Simulation summary

crystal; space group; theory; on-site magnetic moment m_Cr [μ_B]; on-site magnetic moment m_Se [μ_B]
CrSeBr; P3m1; r²SCAN+rVV10; 2.95; -0.17